We ran r2SCAN on HSE06 geometries on the Zn-Li pair (Zn_{Al}–Li_{Al}) in AlN (q = 0, S = 3/2, approximate Cs symmetry) and found that its net spin on all the Al atoms is 0.00 electrons, its net spin on all the Li atoms is 0.10 electrons, its net spin on all the N atoms is 2.85 electrons and its net spin on all the Zn atoms is 0.05 electrons. We ran r2SCAN meta-GGA on a metal with a share of the trapped electrons at interstitial H (charge -1; with two electrons trapped on metals) in amorphous In-Ga oxide (In:Ga = 1:1) (remark: such values missed their lab check; a learned potential made the glass; some sites may ionize in a larger cell; most sites include a lasting rearrangement of the glass; most sites are probably less stable than at charge +1) and found that its size of the quadrupole coupling C_Q of ⁷¹Ga (mean over 11 sites where that is Ga) is 18.2 MHz, its size of the quadrupole coupling C_Q of ⁷¹Ga (lowest of 11 sites where that is Ga) is 8.5 MHz, its size of the quadrupole coupling C_Q of ⁷¹Ga (highest of 11 sites where that is Ga) is 29.5 MHz and its scatter (1σ) of the size of the quadrupole coupling C_Q of ⁷¹Ga (over 11 sites where that is Ga) is 6.3 MHz. When a free-standing (100) slab of polar orthorhombic (Pca21) HfO2 with 6 cation layers (clean 1×2 slab, polar direction c, 1 V_O and 2 substitutional Lu on Hf sites per 51 Å² cell, dopants in cation layer 2 (surface = 1)) is calculated with r2SCAN+rVV10 (remark: not checked against measurements), the mean change on doping in the bond vectors of cation layer 1 (counted from the face near the dopants) is 0.41 Å, the mean change on doping in the bond vectors of cation layer 2 (counted from the face near the dopants) is 0.33 Å, the mean change on doping in the bond vectors of cation layer 3 (counted from the face near the dopants) is 0.10 Å, the mean change on doping in the bond vectors of cation layer 4 (counted from the face near the dopants) is 0.03 Å, the mean change on doping in the bond vectors of cation layer 5 (counted from the face near the dopants) is 0.01 Å and the mean change on doping in the bond vectors of cation layer 6 (counted from the face near the dopants) is 0.01 Å. When the reaction Ru(Me-amd)2(CO)2(g) + 1/2 O2(g) → Ru(s) + 2 CH3NC(CH3)NCH2(g) + 2 CO(g) + H2O(g) (Me-amd: N,N'-dimethylacetamidinate) is calculated with rev-vdW-DF2 (remark: this method missed its lab check, putting depositions too far uphill), the electronic reaction energy is 2.21 eV, the reaction free energy with each gas at 1 bar (200 °C) is -0.62 eV, the reaction free energy with each gas at 1 bar (300 °C) is -1.15 eV and the reaction free energy with each gas at 1 bar (400 °C) is -1.67 eV. When perovskite BaZrO3 with 1 Ca for Zr and 1 O vacancy in 8 formula units (lowest arrangement found, stress-free, space group Pm, pseudocubic axes a ≤ b ≤ c, single domain at 0 K and fixed strain) is calculated with r2SCAN+rVV10 with PBEsol's Born charges and ε∞ (remark: not checked against measurements; the cell is polar, so this may be a frozen ferroelectric's response), the permittivity between fields of ±1 MV/cm (along a) is 44.1, the polarization induced by 1 MV/cm (along a, in the stiffer sense) is 3.75 μC/cm², the energy density stored at 1 MV/cm (along a, in the stiffer sense) is 1.87 J/cm³, the polarization induced by 1 MV/cm (along a, in the softer sense) is 3.88 μC/cm² and the energy density stored at 1 MV/cm (along a, in the softer sense) is 1.93 J/cm³. When the F-F pair (F_{O}–F_{O}) in HfO2 (No. 29) (charge +1, spin 1/2, on the O site with 3 Hf at a mean 2.10 Å and the O site with 3 Hf at a mean 2.10 Å, about C1 symmetry, nucleus: F with 3 Hf at 2.17 to 2.34 Å, part of the defect, 2.17 Å from the atom with the most spin) is calculated with r2SCAN on HSE06 geometries (remark: this charge is never the stable one; the electron may be partly the host's own), the net spin on the atom (in its Voronoi cell) is 0.008 electrons. We ran rev-vdW-DF2 on the reaction Ni(EtCp)2(g) + H2(g) + 2 SiH4(g) → NiSi2(s) + 7 C2H4(g) (remark: this method missed its lab check, putting depositions too far uphill) and found that its electronic reaction energy is -0.08 eV, its reaction free energy with each gas at 1 bar (200 °C) is -2.19 eV, its reaction free energy with each gas at 1 bar (300 °C) is -2.71 eV and its reaction free energy with each gas at 1 bar (400 °C) is -3.21 eV. We ran r2SCAN with half a core hole on the O atom (of those within 4 Å) whose 1s level changes most at an O vacancy (charge 0) in a-In–Ga–Zn–O with cation ratio In:Ga:Zn = 1:2:1 (remark: such values missed their lab check; a learned potential made the glass; some sites include a lasting rearrangement of the glass) and found that its onset of the O K-edge absorption (where the cross-section reaches 0.25 Mb, with 1 eV broadening, calibrated to ZnO's measured peak, mean over the 4 sites where it's bonded to 1 In and 2 Ga) is 532.10 eV, its onset of the O K-edge absorption (where the cross-section reaches 0.25 Mb, with 1 eV broadening, calibrated to ZnO's measured peak, mean over the 9 sites where it's bonded to 1 In, 1 Ga and 1 Zn) is 531.71 eV, its onset of the O K-edge absorption (where the cross-section reaches 0.25 Mb, with 1 eV broadening, calibrated to ZnO's measured peak, mean over the 3 sites where it's bonded to 1 In, 1 Ga and 2 Zn) is 531.74 eV, its centroid of the O K-edge absorption (over 528 to 548 eV, with 1 eV broadening, calibrated to ZnO's measured peak, mean over 32 sites) is 538.90 eV, its centroid of the O K-edge absorption (over 528 to 548 eV, with 1 eV broadening, calibrated to ZnO's measured peak, lowest of 32 sites) is 538.29 eV and its centroid of the O K-edge absorption (over 528 to 548 eV, with 1 eV broadening, calibrated to ZnO's measured peak, highest of 32 sites) is 539.68 eV. We ran r2SCAN meta-GGA on an interstitial W atom in fluorinated silicate glass (SiOF) containing 7% F (charge state 0, averaged over cells) (remark: not checked against measurements; the glass is a bond-switching model; a lower path may be missing; an electronic state is unsure) and found that its barrier to migrate 10 Å from its lowest site is 2.86 eV. When Ba replacing Al in ordered Ga0.875Al0.125As (No. 216) (ordered alloy, at the chemical-potential limit that minimizes the defect formation energy, μ_Ba = -2.64 eV and μ_Al = -1.1 eV referenced to the elements) is calculated with r2SCAN with HSE06 band edges + a polaron self-interaction correction (remark: not converged with the cell's size; not checked against measurements), the formation energy with Fermi level at valence band top (charge 0) is 3.59 eV and the formation energy with Fermi level in mid gap is 3.59 eV. We ran HSE06 hybrid DFT on the W-F pair (W_{Hf}–F_{O}) in ordered Hf0.5Zr0.5O2 (No. 7) (polar orthorhombic phase, Hf and Zr in alternate (001) planes, charge -1, spin 1, on the O site with 2 Hf and 1 Zr at a mean 2.11 Å, about C1 symmetry, nucleus: Zr with 7 O at 2.07 to 2.34 Å and 1 W at 2.81 Å, 2.81 Å from the atom with the most spin) (remark: hardly checked against measurements for such a metal; the isotropic part lacks core polarization) and found that its axial ⁹¹Zr hyperfine coupling b (A∥ = a + 2b) is 1.83 MHz. When a C atom (bonded to 3 H and N; one of 4 alike) of intact adsorbed Mo(NtBu)2(NMe2)2 on pristine copper (111) substrate (adsorbate coverage of 0.67 per nm²) is calculated with PBEsol ΔSCF on r2SCAN+rVV10 geometries (remark: not checked against measurements), the core-level C 1s binding-energy shift (relative to C bonded to 3 H and N in gaseous Mo(NtBu)2(NMe2)2, after adding the adsorbate-free surface's work function) is -0.40 eV.